Simulation summary

## HfTaTe4 [P2/m]
optB88-vdW results
density of states within about 0.4 eV of the Fermi energy: 0.511 states/eV per atom

## CaCu5-type LaNi5 [P6/mmm], Pd substituting for Ni (8-fold site), 1 in 30
DFT-PBEsol results
density of states within about 0.4 eV of the Fermi energy: 1.073 states/eV per atom
spin polarization near the Fermi level: -27.62 %
net spin magnetization integrated over the cell: 7.616 Bohr magnetons
largest single-site spin moment (m_max): 0.351 Bohr magnetons